Relaxed structures from a DFT study of the reaction O-In(acac)2* + H2O → O-In(OH)(acac)* + Hacac (co-reactant's ligand exchange; following O-H* + In(acac)3 → O-In(acac)2* + Hacac; the grafted In is bonded to two O of the surface) on amorphous InGaZnO4 with 6.9 OH per nm²

They can include metastable forms and reference structures, such as a clean host or a free molecule. Learned potentials proposed many of the starting structures, and made any amorphous part.

A slab (C5Ga12H21In13O58Zn12), relaxed in r2SCAN+rVV10 with the first 49 atoms held:
121
Lattice="10.829 0 0 0.3179 10.7511 0 0 0 30" pbc="T T F"
H 6.159 1.301 6.038
H 9.985 6.903 6
O 6.706 1.677 6.732
H 1.832 8.44 6.737
O 10.09 6.826 6.95
O 8.868 9.609 7.05
H 6.772 5.285 7.134
O 2.513 8.651 7.381
H 3.297 10.146 7.561
Zn 3.717 7.121 7.902
Zn 6.086 3.032 8.03
O 6.423 4.947 7.963
O 2.601 5.678 8.016
In 7.698 0.346 8.124
Zn 0.766 6.134 8.088
Ga 9.493 8.29 8.071
O 3.888 10.652 8.162
O 5.386 7.717 8.442
O 4.489 2.702 9.114
O 0.259 7.92 9.051
O 1.716 3.176 9.243
Zn 1.709 9.127 9.236
Ga 4.83 9.322 9.173
O 7.258 2.042 9.269
In 2.622 1.39 9.402
H 9.552 5.044 9.396
O 10.501 5.272 9.447
O 8.415 7.617 9.45
O 6.345 10.305 9.376
In 3.377 4.463 9.578
In 6.727 6.307 9.645
O 9.246 10.39 9.787
O 0.994 0.127 9.881
O 3.435 8.629 10.243
In 5.629 1.426 10.6
O 8.09 4.944 10.619
O 4.987 5.459 10.582
Ga 10.218 0.599 10.681
O 9.913 2.411 10.734
Zn 8.079 2.971 10.749
In 10.23 7.105 10.838
In 7.68 9.351 10.783
In 0.573 3.853 10.89
O 3.678 0.929 11.12
O 2.184 5.177 11.183
Zn 4.381 7.155 11.381
O 6.287 7.765 11.385
O 6.467 2.804 11.964
Zn 2.419 8.978 11.968
O 0.542 8.545 11.867
O 6.527 0.05 11.973
O 10.391 5.56 12.168
O 1.505 2.316 12.297
Zn 5.741 4.57 12.251
Ga 8.697 4.985 12.437
O 9.97 0.426 12.54
O 8.736 8.335 12.459
Ga 2.892 1.192 12.808
O 3.26 7.35 12.9
Ga 10.223 9.419 13.025
Ga 7.095 7.535 13.078
O 7.213 5.715 13.243
In 2.415 5.407 13.268
O 2.937 10.164 13.332
O 8.949 3.432 13.396
O 4.311 4.544 13.535
In 6.433 1.119 13.662
In 10.822 2.309 13.774
O 4.339 1.588 13.917
O 0.897 4.288 14.246
O 5.957 8.414 14.179
Zn 4.062 8.595 14.206
Ga 4.644 3.22 14.725
O 10.721 9.581 14.777
O 1.423 1.334 14.987
O 6.453 2.804 14.964
Zn 1.789 10.191 14.995
Ga 8.17 3.381 15.074
O 7.664 10.587 15.066
O 2.458 6.004 15.487
O 9.465 2.082 15.575
H 2.557 6.95 15.73
O 2.853 8.726 15.748
Ga 6.849 9.043 15.698
O 8.163 7.747 15.819
Zn 9.034 0.242 15.878
Ga 0.809 5.183 15.852
Zn 10.164 8.319 16.093
H 3.376 4.444 16.245
O 3.658 3.508 16.257
O 10.47 6.484 16.347
O 8.51 4.457 16.496
H 3.443 8.995 16.473
In 2.008 2.138 16.804
Ga 8.65 6.254 16.836
O 5.502 9.263 16.879
H 5.184 10.178 16.969
O 0.838 3.881 17.132
O 10.009 9.852 17.325
O 3.357 0.7 17.375
In 9.823 2.986 17.614
H 0.049 0.54 17.966
O 8.157 1.69 18.045
O 0.393 1.441 18.09
H 9.414 9.71 18.069
H 3.072 0.327 18.216
H 5.471 1.132 18.342
O 8.38 6.726 18.551
H 6.883 10.568 18.729
C 7.361 1.778 19.044
C 6.233 0.802 19.059
H 8.869 6.105 19.102
O 9.373 3.997 19.431
H 5.765 0.726 20.038
C 7.455 2.72 20.076
C 8.388 3.75 20.214
H 6.697 2.659 20.844
H 7.817 5.638 20.982
C 8.245 4.705 21.361
H 9.229 4.936 21.771
H 7.593 4.32 22.142

A slab (C5Ga12H21In13O58Zn12), relaxed in r2SCAN+rVV10 with the first 49 atoms held:
121
Lattice="10.829 0 0 0.3179 10.7511 0 0 0 30" pbc="T T F"
H 6.159 1.301 6.038
H 9.985 6.903 6
O 6.706 1.677 6.732
H 1.832 8.44 6.737
O 10.09 6.826 6.95
O 8.868 9.609 7.05
H 6.772 5.285 7.134
O 2.513 8.651 7.381
H 3.297 10.146 7.561
Zn 3.717 7.121 7.902
Zn 6.086 3.032 8.03
O 6.423 4.947 7.963
O 2.601 5.678 8.016
In 7.698 0.346 8.124
Zn 0.766 6.134 8.088
Ga 9.493 8.29 8.071
O 3.888 10.652 8.162
O 5.386 7.717 8.442
O 4.489 2.702 9.114
O 0.259 7.92 9.051
O 1.716 3.176 9.243
Zn 1.709 9.127 9.236
Ga 4.83 9.322 9.173
O 7.258 2.042 9.269
In 2.622 1.39 9.402
H 9.552 5.044 9.396
O 10.501 5.272 9.447
O 8.415 7.617 9.45
O 6.345 10.305 9.376
In 3.377 4.463 9.578
In 6.727 6.307 9.645
O 9.246 10.39 9.787
O 0.994 0.127 9.881
O 3.435 8.629 10.243
In 5.629 1.426 10.6
O 8.09 4.944 10.619
O 4.987 5.459 10.582
Ga 10.218 0.599 10.681
O 9.913 2.411 10.734
Zn 8.079 2.971 10.749
In 10.23 7.105 10.838
In 7.68 9.351 10.783
In 0.573 3.853 10.89
O 3.678 0.929 11.12
O 2.184 5.177 11.183
Zn 4.381 7.155 11.381
O 6.287 7.765 11.385
O 6.467 2.804 11.964
Zn 2.419 8.978 11.968
O 0.564 8.507 11.871
O 6.591 0.084 11.977
O 1.534 2.319 12.198
O 10.392 5.515 12.197
Zn 5.694 4.59 12.271
O 9.991 0.358 12.538
Ga 8.689 4.925 12.504
O 8.76 8.305 12.452
Ga 2.933 1.219 12.857
O 3.306 7.355 12.907
Ga 7.103 7.527 13.058
Ga 10.252 9.34 13.054
O 7.166 5.711 13.187
O 8.88 3.256 13.309
In 2.303 5.455 13.276
O 3.059 10.139 13.291
In 6.627 1.339 13.571
In 10.77 2.224 13.554
O 4.259 4.641 13.615
O 4.452 1.673 13.882
O 6.053 8.459 14.21
Zn 4.15 8.606 14.162
O 1.019 4.094 14.442
O 1.608 1.286 14.689
Ga 4.768 3.291 14.708
O 10.808 9.546 14.787
O 1.411 6.572 14.902
Zn 1.867 10.148 14.913
O 7.51 0.094 15.004
O 6.582 2.991 14.955
Ga 8.388 3.459 15.209
O 9.128 5.171 15.289
H 1.912 7.258 15.381
O 9.782 2.161 15.543
Ga 6.944 9.329 15.594
Zn 9.302 0.305 15.653
O 2.969 8.766 15.747
Ga 0.185 5.393 15.76
O 8.301 8.163 15.895
In 1.685 2.762 16.094
O 3.766 3.287 16.31
Zn 10.291 8.505 16.396
H 3.561 9.032 16.468
Ga 8.497 6.447 16.551
O 5.593 9.764 16.742
H 5.495 10.722 16.771
H 3.899 4.063 16.867
O 10.313 6.733 16.961
O 0.61 4.199 17.135
O 8.119 3.409 17.192
O 10.378 10.231 17.269
H 7.453 2.737 17.377
H 0.657 0.709 17.619
O 7.138 5.975 17.611
H 7.235 5.018 17.726
O 0.973 1.616 17.787
In 10.063 2.849 17.951
H 9.903 10.457 18.085
O 9.012 1.253 19.002
H 7.023 10.703 19.08
O 9.651 3.96 19.715
C 8.022 1.475 19.793
C 7.127 0.296 20.03
C 8.552 3.854 20.348
H 7.709 5.775 20.29
C 7.751 2.696 20.407
H 8.042 10.22 20.422
H 6.318 0.515 20.723
H 6.861 2.75 21.018
C 8.098 5.093 21.055
H 8.953 5.583 21.52
H 7.319 4.9 21.788
